{"compound": "B4NAsSb2", "space_group": "No. 38", "method": "DFT-LDA", "near-Fermi-level density of states (DOS, window half-width ≈ 0.2 eV) [states/eV per atom]": 0.092}